- ZrNbSi (P-62m): SevenNet-l3i5 (machine-learned potential) shear modulus (VRH average) 43.13 GPa, polycrystalline Young's modulus (Hill) 117.9 GPa, C11 216.0 GPa, C12 131.5 GPa, C13 119.9 GPa, C33 171.1 GPa
- CaF2 (Fm-3m), -1.5% biaxial strain in the (110) plane: DFT-LDA electron effective mass m* 0.55 m_0